First-principles data

1. LaV6Sn6 [P6/mmm, #191]: r2SCAN lattice constant a 5.539 Å, lattice constant c 9.263 Å
2. Ni12CrGe5 [P-62m], middle pair: r2SCAN lattice constant a 6.916 Å, lattice constant c 10.03 Å, shortest distance between the two Cr atoms 3.993 Å
3. NiAg8 [I4/mmm, #139], palladium-for-silver substitution (Pd_Ag) (next to 10 Ag and 2 Ni), 1 of 24 replaced: r2SCAN lattice constant a 8.562 Å, lattice constant c 4.024 Å, mean distance from the doped site to its 12 nearest neighbours 2.829 Å, change in volume per atom -0.629 %
4. La3Au2Si4 [C2/m, #12]: PBEsol lowest optical phonon at the zone centre (negative if imaginary) 59.69 cm⁻¹
5. MgPt5Pd2 [I4/mmm, #139], (100) surface plane, 7.8-Å-thick slab: r2SCAN+SOC (remark: doubtful: it includes the strain energy of another functional's geometry) surface energy 1.97 J/m²
6. CaYPd6 [P4/mmm], neutral Pd vacancy (next to 8 Pd and 4 Y), 32-atom cell, from the pure elements: r2SCAN formation energy 1.38 eV
7. BaCaBiBr [R-3m, #166], (10-11) surface plane, 4.5-Å-thick slab: HSE06 ionization energy 4.60 eV
8. Ge2Si3C3 [Amm2, #38]: PBEsol lattice constant a 3.256 Å, lattice constant b 6.827 Å, lattice constant c 9.560 Å
9. MoVC2, film, in (10-10) orientation,, thickness ≈ 10 Å: HSE06 work function 4.61 eV
10. Y2Ga2Se [R-3m, #166], (11-20) surface plane, 8.2-Å-thick slab: LDA density of states within about 0.2 eV of the Fermi level 0.551 states/eV per atom
11. Fe5Ga [Cmmm], (100) surface, 5.9 Å film: PBEsol density of states within about 0.2 eV of the Fermi level 1.007 states/eV per atom, spin polarisation near the Fermi level -27.31 %, largest spin moment on one atom 2.538 μB
12. Ca3InO [Pm-3m, #221], sodium-for-calcium substitution (Na_Ca), x_Na = 8.33%: LDA density of states within about 0.4 eV of the Fermi level 0.520 states/eV per atom
13. MnS2O6F2 [P-3, #147], isolated sheet, 2 ML: HISS electron affinity 1.35 eV
14. Tl2TiO3 [Pnma, #62], (100) surface plane, 18.9-Å-thick slab: TASK (remark: doubtful: the cells may differ in a second way, such as a distortion that only some of them made, so their differences needn't come from the stated change) computed band gap 3.81 eV
15. La4Pt3Cu [Pmm2], neutral Pt vacancy (site 1 of 3), 32-atom cell: EV93 density of states within about 0.4 eV of the Fermi level 0.858 states/eV per atom
16. SrAl, film, in (10-10) orientation,, roughly 12 Å in thickness, outermost Al sites occupied by In: PBEsol mean distance to the nearest neighbour 2.981 Å, height between the outermost atoms 10.89 Å, distance from a replaced site to the nearest atom of the rest of the film 2.665 Å
17. Ga7P3Sb4 [Cm, #8], cadmium-for-gallium substitution (Cd_Ga) (site 1 of 7), 1 of 21 replaced: PET-OMAD-S (machine-learned potential) substitution energy 0.76 eV
18. NaRhS2 [P-3m1]: HSE12s bulk modulus 78 GPa
19. La2BiO2 [I4/mmm, #139], hafnium-for-bismuth substitution (Hf_Bi), x_Hf = 20%: PBEsol density of states within about 0.4 eV of the Fermi level 0.271 states/eV per atom
20. LiLaGe2 [Pnma], neutral La vacancy, 32-atom cell: r2SCAN mean outward shift of the defect site's first shell of neighbours -0.025 Å, largest shift of a host atom 0.126 Å
21. MnPd5Si [P4/mmm, #123], neutral palladium vacancy defect (Vac_Pd) (11-fold site), 28-atom supercell: r2SCAN (remark: doubtful: a label or description may not fit the structure that was computed) mean outward shift of the defect site's first shell of neighbours -0.004 Å
22. MgY3Pd2CuAl2 [Amm2, #38], (110) surface plane, 7.5-Å-thick slab: r2SCAN surface energy 1.43 J/m²
23. La3Pt2Ge4 [C2/m, #12], (010) surface plane, 8.7-Å-thick slab: MACE-MPA-0 (machine-learned potential) surface energy 1.04 J/m²
24. CaNiO3 [R-3c], Y substituting for Ca, 1 in 8: LDA (remark: doubtful: it includes the strain energy of another functional's geometry) substitution energy -3.83 eV
25. CuPt-ordered Ga2PAs [R3m]: LDA volume 21.2 Å³ per atom
26. ScFe4Ga [F-43m]: r2SCAN lattice constant a 6.916 Å
27. W2MoCrN4 [P-62m, #189]: r2SCAN (remark: doubtful) density of states within about 0.4 eV of the Fermi level 0.414 states/eV per atom, spin polarisation near the Fermi level 31.52 %, largest spin moment on one atom 1.890 μB
28. SbSeO [C2, #5], isolated sheet, 1L: r2SCAN+D3(BJ) electron affinity 3.48 eV
29. NiWO4 [P2_1/c, #14], (001) surface plane, 10.0-Å-thick slab: HSE06 magnetic moment 0.33 μB per atom
30. CaIn2O4 [Cmcm, #63], neutral calcium vacancy defect (Vac_Ca), 28-atom supercell: r2SCAN mean outward shift of the defect site's first shell of neighbours 0.195 Å, largest shift of a host atom 0.356 Å
31. Rb3NiO2 [P4_2/mnm, #136], (100) surface plane, 6.2-Å-thick slab: r2SCAN surface energy 0.46 J/m²
32. Sc6InN7 [I4/mmm, #139], oxygen-for-nitrogen substitution (O_N) (site 2 of 4), x_O = 7.14%: r2SCAN lattice constant a 3.189 Å, lattice constant c 31.75 Å, mean distance from the doped site to its 6 nearest neighbours 2.275 Å, change in volume per atom -0.332 %